rev-vdW-DF2//r2SCAN+rVV10 gives Ru(EtCp)2 adsorbed on hydroxylated wurtzite ZnO(10-10), with 3.0 terminal OH, 3.0 bridging OH and 3.0 H2O per nm² (coverage 0.75 per nm², intact) (remark: not checked against measurements) an E<sub>ads</sub> (negative for stable adsorption) of -0.75 eV. RPBE-D3//r2SCAN+rVV10 gives HI-adsorbed α-cristobalite SiO<sub>2</sub> (101) surface, 4.9 single silanol groups/nm² (adsorbed without dissociation, 0.61/nm²) (remark: the same calculation in r2SCAN+rVV10 missed its lab check) an E<sub>ads</sub> (negative for stable adsorption) of -0.29 eV.